Simulation summary

## MoSi2 in Pnma, (001) surface, 16.7 Å film
BLYP results
remark: doubtful: it includes the strain energy of another functional's geometry
surface energy: 2.06 J m-2